Calculated properties

Crystal & System & Theory & Remark & Transition level below conduction band (+1/-1) [eV] \\
\hline
F on O's site in amorphous InGaZnO4 & at an O site originally bonded to Ga at 1.85 Å, Ga at 1.86 Å, Zn at 2.11 Å & DFT-HSE06 & a learned potential made the glass; not checked against measurements; one site in one model; includes a lasting rearrangement of the glass & -0.01 \\